Compound  Symmetry  System  Theory  Remark  Result
Ag2VAsO6  #2  Hf substitutional on vanadium, 1 in 4  r²SCAN  -  net μ_spin per cell 1 Bohr magnetons; largest local magnetic moment (spin contribution) 0.259 Bohr magnetons
In6HgTe4  P-1  (110) surface, 4.0 Å film  r²SCAN  -  conduction band minimum below the vacuum level 4.10 eV
GdSi (gadolinium monosilicide)  #62  (010) slab, 7.7 Å film  PBEsol+U  doubtful: it includes the strain energy of another functional's geometry  surface energy 1.28 J m⁻²
AlB2As3  #119  Pb substitutional on Al, 1 in 9  LDA  doubtful: it includes the strain energy of another functional's geometry  energy of substitution 2.83 eV
LuBi2O4At  #123  Mg substitutional on Bi, 1 in 8  r²SCAN  doubtful  net μ_spin per cell 0.333 Bohr magnetons; largest local magnetic moment (spin contribution) 0.085 Bohr magnetons
YPd2Si2  -  (100) film, about 8 Å thick, with Ni for the outermost Pd  HSEsol  doubtful  D(E) averaged from about 0.2 eV below to about 0.2 eV above EF 0.435 states/eV per atom
Ti2Ni  Cmcm  (110) surface, 8.5 Å film  HSE06  -  D(E) averaged from about 0.2 eV below to about 0.2 eV above EF 0.678 states/eV per atom
Ag2SnSb  #11  neutral H interstitial, 32-atom cell, from the pure elements  LDA  doubtful: it includes the strain energy of another functional's geometry  ΔEf 0.24 eV
Mn3SnC  #221  Ge substitutional on C, 1 in 8  MACE-MPA-0 (machine-learned potential)  -  energy of substitution 2.60 eV
(001) Ta2Nb9 surface  #12  18.6 Å film  r²SCAN  -  D(E) averaged from about 0.2 eV below to about 0.2 eV above EF 1.309 states/eV per atom
CaIr2O6  P-31m  (10-11) surface, 13.2 Å film  GGA-PBEsol  doubtful  surface energy 0.91 J m⁻²
(001) Y2FeC2 surface  #12  16.9 Å film  HSE06  -  calculated band-gap energy 0.00 eV